Within DFT (r2SCAN), an O vacancy capturing one H in amorphous In-Si-O (In:Si = 14:1) (remark: a learned potential made the glass; not checked against measurements) is found to have a standard deviation over sites of the reaction energy per H of filling the vacancy from H2 gas (charge +2 when empty and +1 when filled, Fermi level at the conduction band minimum) of 0.27 eV.